Computed values

r2SCAN+rVV10//rev-vdW-DF2 gives the reaction HI* → H* + I* on Ru(0001) precovered with 6.9 Cl per nm² (1.02 nm² cell) (remark: the same calculation in rev-vdW-DF2 missed its lab check on clean surfaces' barriers) an activation barrier relative to the adsorbed reactant of 0.20 eV and an activation energy of the reverse reaction from the separately adsorbed products of 1.56 eV. RPBE//rev-vdW-DF2 gives the reaction HCOOH* → COOH* + H* on Rh(111) precovered with 3.0 CH2CHCH2 per nm² (1.01 nm² cell) (remark: the reactant is unbound in this method, so this means little) an activation barrier relative to the adsorbed reactant of 0.56 eV.